Calculated properties

Calculations on a Zn atom (neighbours O at 1.93, 1.93 and 2.06 Å; H at 1.71 Å; nearest metal Zn at 2.97 Å; 1.71 Å from the defect) at interstitial H (charge -1; as H on metal; nearest metals Zn at 1.7 Å, In at 1.9 Å, Zn at 3.2 Å, Ga at 3.3 Å and Ga at 3.3 Å) in non-crystalline In–Ga–Zn oxide with [In]:[Ga]:[Zn] = 1:1:2 with r2SCAN (remark: such values missed their lab check; a learned potential made the glass; usually not the lowest form at this charge; the sign means little, as η is near 1) yield a zinc-67 quadrupolar coupling C_Q of -20.5 MHz and a quadrupolar asymmetry of 0.91.
Calculations on the gas-phase reaction NbBr → Nb + Br with ωB97M(2)//PBE0-D3(BJ) (remark: not checked against measurements; spin-orbit coupling is treated only roughly) yield a reaction enthalpy for bond cleavage at 298 K of 379.1 kJ mol⁻¹.
Calculations on the reaction Ru(chd)(CO)3* → Ru(chd)(CO)2* + CO* on Ru(0001) (chd: 1,3-cyclohexadiene) with optB88-vdW//rev-vdW-DF2 (remark: the same calculation in rev-vdW-DF2 missed its lab check) yield a transition-state energy relative to the adsorbed reactant of 0.11 eV and a transition-state energy referenced to the vapor-phase reactant of -3.34 eV.
With r2SCAN+rVV10, we obtain for the reaction MoO2Br* + H2 → MoHO2* + HBr on β-Si3N4(0001) with 6.0 OH and 6.0 NH per nm², carrying the product of O-H* + MoO2Br2 → O-MoO2Br* + HBr (1.50 nm² cell) (remark: the reference surface relaxed to a lower form; the slab has a lower form) a Bader charge of the reacting Mo atom at the transition state of 2.53 e and a Bader charge of the reacting Br atom at the transition state of -0.34 e.
Calculations on the reaction CH3NH* → CH3* + NH* on Si-terminated Mo3Si(110) with optB88-vdW//rev-vdW-DF2 (remark: the same calculation in rev-vdW-DF2 missed its lab check) yield a transition-state energy relative to the adsorbed reactant of 1.96 eV.
Calculations on oxygen vacancy (V_O) in amorphous indium gallium zinc oxide with In:Ga:Zn = 2:1:2 (sample-averaged) with HSE06 + transition-state theory with r2SCAN prefactors (remark: a learned potential made the glass; not checked against measurements) yield an activation energy for defect diffusion (charge +2, 100–400 °C) of 1.39 eV.
With HSE06, we obtain for Pb on the Al site in 2H-AlN (remark: a charge may not be stable; this method missed its lab check on levels) a FWHM at 300 K of the luminescence from hole capture by a centre of charge 0 of 0.64 eV.
Calculations on WOCl4 adsorbed on TiN (100), bare (1.16 nm² surface unit cell, gas-phase pressure of 10 Pa) with transition-state theory on optB88-vdW//r2SCAN+rVV10 (remark: not checked against measurements) yield a log10 of the equilibrium fractional coverage by the intact molecule at 250 °C, ignoring reactions of 0.0.